DFT results

Crystal & Symmetry & System & Theory & r$_{min}$(Mg–O), charge state q = 0 [Å] & Distance of the Mg atom from the lattice site, charge 0 [Å] & r$_{min}$(Mg–O), charge state q = -1 [Å] & Distance of the Mg atom from the lattice site, charge -1 [Å] & r$_{min}$(Mg–O), charge state q = -2 [Å] & Distance of the Mg atom from the lattice site, charge -2 [Å] \\
\hline
rhombohedral BaTiO3 & R3m & Mg on Ti's site & DFT (r2SCAN) & 2.01 & 0.25 & 2.08 & 0.14 & 2.11 & 0.12 \\